Calculations on a Bi substitutional on Ti (Bi_Ti) in Ti4HfN4 [I4/m] (substituted fraction x = 1/16) with DFT (PBEsol) yield a substitutional energy of 8.00 eV. Calculations on a Ti substitutional on Ta (Ti_Ta) in Au4Ta [C2/m] (substituted fraction x = 1/6) with PET-OMat-S (machine-learned potential) yield a substitutional energy of -1.59 eV. Calculations on a Sn substitutional on Nb (Sn_Nb) (site 2 of 2) in MoNb2O8 [P1] (substituted fraction x = 1/6) with optPBE-vdW (remark: doubtful: it includes the strain energy of another functional's geometry) yield a substitutional energy of 6.20 eV. Calculations on Sn substituting for Sb (next to 2 Au and 3 Se) in AuSb3Se3 [P21/m] (1 in 12) with DFT (PBEsol) yield a substitutional energy of -0.29 eV. With DFT (PBEsol), we obtain for a B substitutional on C (B_C) (next to 4 Si) in WSi2C3 [P3m1] (substituted fraction x = 1/12) a substitutional energy of 1.42 eV. Calculations on a Ge substitutional on N (Ge_N) (site 4 of 6) in MoSrN3 [P1] (substituted fraction x = 1/18) with r2SCAN meta-GGA yield a substitutional energy of 4.60 eV. With r²SCAN+SOC, we obtain for a Sb substitutional on As (Sb_As) in IrAs3 [Im-3] (substituted fraction x = 1/24) a substitutional energy of 0.48 eV. With DFT-LDA, we obtain for a F substitutional on N (F_N) in cubic Cu3N (substituted fraction x = 1/8) (remark: doubtful: it includes the strain energy of another functional's geometry) a substitutional energy of -1.44 eV. Calculations on Ta substituting for Al in CuAlTe2 [I-42d] (1 in 8) with r2SCAN meta-GGA yield a substitutional energy of 2.44 eV. With DFT (PBEsol), we obtain for a Ti substitutional on Sc (Ti_Sc) in NbScAs [P4/nmm] (substituted fraction x = 1/8) a substitutional energy of 0.66 eV. Calculations on a Sr substitutional on La (Sr_La) in PdIrLaAs2 [P4/nmm] (substituted fraction x = 1/8) with PET-OMAD-S (machine-learned potential) yield a substitutional energy of 0.93 eV. With HSE06 hybrid DFT, we obtain for a Zr substitutional on Ta (Zr_Ta) in Zn2Ta3N [P4_132] (substituted fraction x = 1/12) (remark: doubtful: it includes the strain energy of another functional's geometry) a substitutional energy of -0.22 eV. With r2SCAN meta-GGA, we obtain for a Bi substitutional on Cd (Bi_Cd) in cinnabar-type CdTe [P3_121] (substituted fraction x = 1/12) (remark: doubtful: the cell's symmetry or starting geometry may have kept it from a lower structure) a substitutional energy of 1.80 eV. With DFT (PBEsol), we obtain for a Si substitutional on Ga (Si_Ga) in GaCoFe2 [P4/mmm] (substituted fraction x = 1/8) a substitutional energy of -0.67 eV. Calculations on an Os substitutional on Ru (Os_Ru) in RuCeSi3 [I4mm] (substituted fraction x = 1/5) with HSE06 hybrid DFT (remark: doubtful: it includes the strain energy of another functional's geometry) yield a substitutional energy of 0.47 eV. Calculations on a Te substitutional on P (Te_P) in chalcopyrite CdGeP2 (substituted fraction x = 1/16) with rev-vdW-DF2 (remark: doubtful: it includes the strain energy of another functional's geometry) yield a substitutional energy of 0.91 eV.